Computed values

r2SCAN meta-GGA predicts that Pd3CuSn4 (P-3m1) (on the lattice of Au3CuSn4) has a lowest Γ-point phonon frequency excluding acoustic modes (imaginary reported as negative) of 42.67 cm⁻¹.

DFT-LDA gives Na2Ti2Sb2O (#139) ((110) biaxial strain, ε = +2.4%) a magnetization M of 0.00 μB/atom.

DFT (PBE) gives α-Ga4GeO8 (C2/m) a computed smallest direct gap of 1.848 eV.

DFT (PBE) predicts that Co2AlNi (#47) has a lowest Γ-point phonon frequency excluding acoustic modes (imaginary reported as negative) of 161.5 cm⁻¹.

DFT (PBE) predicts that rhombohedral LiNbO3 (#161) (+4.5% [1-100]/[0001] shear strain) has a hole effective mass (harmonic mean over directions) of 2.792 m_e, an energy relative to the unstrained structure of 3.254 meV/atom and a shear stress σs of 2.146 GPa.

PET-OMat-S (machine-learned potential) predicts that Cs4PtPdC4 (#164) has a GH of 13.47 GPa, an isotropic Young's modulus in the Voigt–Reuss–Hill (VRH) scheme of 35.29 GPa, an elastic constant C11 of 33.02 GPa, an elastic constant C12 of 17.96 GPa, an elastic constant C13 of 5.68 GPa and an elastic constant C33 of 219.6 GPa.

DFT (PBEsol) predicts that In2GaAl3N6 (Cm) (-0.75% biaxial strain in the (001) plane) has a cell length a of 11.93 Å, a cell parameter along the b axis of 3.222 Å, a c of 7.758 Å, a crystal density of 5.346 g/cc, an average nearest-neighbor distance ⟨dNN⟩ of 1.934 Å and a smallest first-neighbour distance of nitrogen of 1.881 Å.

DFT (PBEsol) gives Ir2RhAl3 (#123) an E_f of -0.98 eV per atom.

Experiment gives Au (Fm-3m) a shear modulus of 27 GPa (fcc), a Young's modulus of 77 GPa (293 K), a C11 of 187 GPa (fcc, single crystal), a C12 of 162 GPa (fcc), a C44 of 42 GPa (cubic, single crystal, 296.5 K) and a Poisson's ratio of 0.425 (300 K, fully annealed bulk). EAM (force field) gives face-centered cubic Au a GH of 27.54 GPa, an isotropic Young's modulus in the Voigt–Reuss–Hill (VRH) scheme of 78.31 GPa, an elastic constant C11 of 186.5 GPa, an elastic constant C12 of 157.5 GPa, an elastic constant C44 of 42.21 GPa and a ν (Hill average) of 0.422.

GW (G₀W₀@PBE) predicts that Ge4STe3 (Pm) (+2.25% biaxial strain in the (001) plane) has a computed smallest direct gap of 0.555 eV.

PBE+U gives K2Co2Ge2O7 (#40) a magnetization M of 0.00 μB/atom.

MACE-MPA-0+D3(BJ) (machine-learned potential) gives Ga8Se5S3 (P3m1) (-1.5% biaxial strain in the (0001) plane) an energy relative to the unstrained structure of 4.505 meV/atom and an average in-plane stress (tensile positive) of -2.121 GPa.

DFT (PBEsol) predicts that ZrTeO4 (Cmmm) has a cell length a of 6.980 Å, a cell parameter along the b axis of 7.031 Å, a c of 3.307 Å, a crystal density of 5.788 g/cc and an average nearest-neighbor distance ⟨dNN⟩ of 2.112 Å.

DFT (PBE) gives In2GaAs3 (#119) ((001) biaxial strain, ε = -2.4%) an energy relative to the unstrained structure of 8.657 meV/atom and an average in-plane stress (tensile positive) of -2.060 GPa.

SevenNet-l3i5 (machine-learned potential) predicts that CaCuZrO4 (#107) (remark: without LO-TO splitting) has a top zone-centre optical mode of 638 cm⁻¹.

DFT-LDA gives SnGe6C (P3m1) an E_f of 0.42 eV per atom.

BLYP predicts that Pd3Cu3Si2 (#47) has a V/N of 14.2 Å^3/atom.

DFT (PBE) gives Cd3CS (#47) (lattice parameters set to Cd3CSe values) an average nearest-neighbor distance ⟨dNN⟩ of 2.402 Å and an average distance from the S site to its 4 nearest neighbors of 2.712 Å.

DFT (PBEsol) predicts that TaNbAsP (Imm2) (-3% biaxial strain in the (010) plane) has a DOS near EF (about ±0.2 eV) of 0.148 states/eV per atom, an energy relative to the unstrained structure of 26.66 meV/atom and an average in-plane stress (tensile positive) of -8.812 GPa.

DFT (PBE) predicts that Ga6BSi2 (#189) (remark: doubtful) has a DOS near EF (about ±0.2 eV) of 0.353 states/eV per atom.

MACE-MPA-0 (machine-learned potential) gives Zr2CoAuSn2 (#160) an E_f of -0.55 eV per atom.

SevenNet-l3i5 (machine-learned potential) predicts that WNb2Mo3Co7 (#160) has a V/N of 13.1 Å^3/atom.

r2SCAN meta-GGA gives a 2D sheet of ordered ZrS0.25Se1.75 (-1.5% in-plane biaxial strain) an energy relative to the unstrained structure of 5.228 meV/atom and a mean in-plane 2D stress (positive = tensile) of -1.384 N/m.

DFT (PBE) predicts that TaCrC2 (#123) (lattice parameters set to TaMoC2 values) has an average nearest-neighbor distance ⟨dNN⟩ of 2.212 Å and an average distance from the Cr site to its 6 nearest neighbors of 2.212 Å.